PBE+D3 run on AgCuGeSe₃(010) slab (space group Cm), 4.1 Å thin film finished: EA = 3.83 eV
PBEsol run on Pd₂Pt₂Br₇Cl, 2D sheet (remark: doubtful) finished: EA = 4.72 eV
r2SCAN run on InBNP(11-20) slab (space group P3m1), 6.8 Å thin film finished: EA = 4.18 eV
PBE run on wurtzite GaP (space group P63mc), (10-10) surface, 13.4 Å film finished: EA = 3.85 eV; vs expt.: GaP (cubic, F-43m): electron affinity 4 eV
HSE06 run on ZrS2, neutral S-on-Zr antisite in a sheet, 36-atom cell (remark: doubtful) finished: EA = 4.82 eV
PW91 run on Ge₂SiN₄(010) slab (space group P2₁/m), 7.6 Å thin film finished: EA = 4.99 eV
optB86b-vdW run on SnSb₂S₂Te₂, neutral S_Te (next to 3 Sb) in a sheet, -0.5% in-plane biaxial strain, 28-atom supercell (remark: doubtful) finished: EA = 4.42 eV
r²SCAN+D3(BJ) run on tetradymite-type Bi₂SeTe₂ (space group R-3m), 2D sheet, 1-layer finished: EA = 4.46 eV
PBEsol run on anatase iridium oxide(110) slab, 5.5 Å thin film finished: EA = 5.57 eV
PBEsol run on SnGeSeTe (space group R3m), (11-20) surface, 6.3 Å film finished: EA = 4.22 eV
PBEsol run on W₃Se₅S, 2D sheet (remark: doubtful) finished: EA = 3.66 eV
PBE+D3 run on InS, sheet finished: EA = 3.67 eV
PBEsol run on In₂GaP₃(010) slab (space group Imm2), 6.1 Å thin film finished: EA = 4.52 eV
PBEsol run on ZrSe2, sheet finished: EA = 5.20 eV
HSE06 run on AlIn₃Se₄, Sn_In (site 2 of 3) in a sheet, substituted fraction x = 1/9 (remark: doubtful) finished: EA = 4.24 eV
PBEsol run on LaGaO3, (100) film, about 8 Å thick, with S for the outermost O finished: EA = 4.74 eV